Computed values

Task: estimate the DFT-r2SCAN result for tetragonal ordered Zr₀.₅Ti₀.₅Au₂ (space group P4/mmm).
Answer: magnetic moment at the Zr site -0.23 Bohr magnetons and magnetic moment at the Ti site 0.64 Bohr magnetons

Task: estimate the r2SCAN+rVV10 shifted to the HSE06 gap result for monoclinic Ag₂Cl₈Cs₃Pu (space group C2/m).
Answer: RI at 589 nm (along b) 1.67, refractive index at 589 nm in a direction 6° from the a axis 1.67 and n (λ = 589 nm, E nearly ⊥ ab) 1.71

Task: estimate the r2SCAN+rVV10 result for Rb3LiTh2Te6 (space group C2/m).
Answer: avg. Bader charge (Rb) 0.78 e, avg. Bader charge (Li) 0.92 e, avg. Bader charge (Th) 2.08 e and avg. Bader charge (Te) -1.24 e

Q: What does DFT-r2SCAN give for monoclinic Ag₂F₂₃K₃Zr₄ (space group P2₁/c)?
A: The mean Ag spin magnetic moment including the spin polarization it induces is 1 Bohr magnetons.

Q: What does DFT-r2SCAN give for monoclinic C₄Sc₅Zr (space group C2/m)?
A: The modulus of rigidity is 85.9 GPa, the Young's modulus E is 207 GPa, the Poisson ratio is 0.21, the crystallographic density Dx is 3.85 g/cc, the modulus of hydrostatic compression is 117 GPa and the A^U is 0.16.

Q: What does DFT-r2SCAN give for rhombohedral Co₁₅Mn₂Y₂ (space group R3̄m)?
A: The magnetic moment at the Y site is -0.25 Bohr magnetons and the magnetic moment at the Mn site is 3.48 Bohr magnetons.

Task: estimate the DFT-r2SCAN result for orthorhombic RhZn₅ (space group Cmmm).
Answer: electron occupation of the 4d subshell per rhodium atom 8.9, occupied Rh 4d band center relative to the Fermi level -2.50 eV, electron occupation of the 3d subshell per zinc atom 10 and occupied Zn 3d band center relative to the Fermi level -7.80 eV

Q: What does DFT-r2SCAN give for rhombohedral As₂CrSc (space group R3̄m)?
A: The magnetic moment at the Sc site is -0.05 Bohr magnetons, the magnetic moment at the Cr site is 2.96 Bohr magnetons and the magnetic moment at the As site is -0.09 Bohr magnetons.